Simulation summary

r2SCAN+rVV10 predicts that the (100) surface of Mg2CdTeSe2 (space group Cmc21) has a surface energy of 0.4 J/m2. Measurements on SrCaSi4 (P-3m1) find a density of 2.93 g/cm³ (directly measured density). r2SCAN predicts that SrCaSi4 (space group No. 119) has a density of 3.07 g/cm³, an energy above competing phases of 24 meV/atom, a cohesive energy of 4.16 eV/atom and a states at Fermi level of 0.26 per eV per atom. PBEsol gives the (0001) surface of Na5Ca2 (space group R-3m) a surface energy of 0.2 J/m2. r2SCAN predicts that Ca3IrO6 (space group P21/c) has a volume of 13 Å³/atom. r2SCAN gives Pr2BiN (space group No. 129) a volume of 27 Å³/atom. r2SCAN gives Hf2ZrPb (space group No. 63) a formation energy of -0.1 eV/atom. r2SCAN+rVV10 gives Sn2SiTe6 (space group No. 15) a density of 5.24 g/cm³, an energy above competing phases of 97 meV/atom and a cohesive energy of 3.05 eV/atom. r2SCAN+rVV10 predicts that TbScTe (space group No. 129) has a bulk modulus of 75 GPa. r2SCAN, from the optical spectrum predicts that NbW4 (space group R-3m) has a plasma energy of the free electrons of 6.96 eV. r2SCAN+D4 gives Sb3TeSe2 (space group No. 164) a formation energy of -0.2 eV/atom. r2SCAN+rVV10 predicts that Bi2Te2S (space group No. 166) has a lattice thermal conductivity along a at 300 K by the Boltzmann equation in r2SCAN of 2.72 W/(m K), a lattice thermal conductivity along b at 300 K by the Boltzmann equation in r2SCAN of 2.72 W/(m K), a lattice thermal conductivity along c at 300 K by the Boltzmann equation in r2SCAN of 0.77 W/(m K), a free path beyond which half of the heat is carried at 300 K by the Boltzmann equation in r2SCAN of 32.4 nm, a mean lattice thermal conductivity with one isotope of each element at 300 K by the Boltzmann equation in r2SCAN of 2.08 W/(m K) and a share of the heat-carrying phonons' scattering that is by four-phonon collisions at 300 K by the Boltzmann equation in r2SCAN of 10.5 %. r2SCAN predicts that the (100) face of SrO (space group No. 221) (remark: perhaps lowered by a distortion) has a surface energy of 0.6 J/m2. PBEsol gives the (010) face of Ba3Au2Sn3 (space group No. 63) a work function of 2.4 eV. r2SCAN predicts that the (107) surface of Ag4Zn3 (space group I4/mmm) has a work function of 4.5 eV. Boltzmann equation in r2SCAN+rVV10 predicts that SrSn3Te4 (space group No. 166) (temperature: 300) has a mean lattice thermal conductivity at 300 K by the Boltzmann equation in r2SCAN of 0.99 W/(m K), a lattice thermal conductivity in its worst direction at 300 K by the Boltzmann equation in r2SCAN of 0.86 W/(m K), a ratio of the best direction's lattice thermal conductivity to the worst's at 300 K by the Boltzmann equation in r2SCAN of 1.21, a mean width of the phonons, as a share of their frequency, at 300 K by the Boltzmann equation in r2SCAN of 6.08 % and a share of the lattice thermal conductivity that is tunnelling between modes at 300 K by the Boltzmann equation in r2SCAN of 35.70 %. HSE06 predicts that AgAlTe2 (space group No. 115) (temperature: 300) has a lattice thermal conductivity along c at 300 K by the Boltzmann equation in HSE06 of 2.39 W/(m K) and a rise in the lattice thermal conductivity in HSE06 at 300 K with one isotope of each element of 0.71 %.